Computed values

With CCSD(T)//ωB97X-D3(BJ), we obtain for the gas-phase dissociative electron attachment e⁻ + Si(iBu)Cl3 → Si(iBu)Cl2⁻ + Cl (remark: not checked against measurements) a thermochemical threshold energy at 0 K of 2.52 eV.